Simulation summary

At the r2SCAN level, iodine interstitial migration in W (Pm-3n) (highest TS for 3D diffusion, I coordination: 10 W, off-lattice host W) shows an I Bader charge of -0.64 e and an iodine atomic volume V from Bader partitioning of 18.1 Å3.
According to r2SCAN, iodine interstitial migration in nickel silicide NiSi (Pnma) (relaxed state I sitting on a Si site, Si expelled, highest migration saddle along [010], I surrounded by 5 Ni and 4 Si, host Ni and Si atoms moved off lattice positions) has an I Bader charge of -0.08 e and an iodine atomic volume V from Bader partitioning of 19.6 Å3.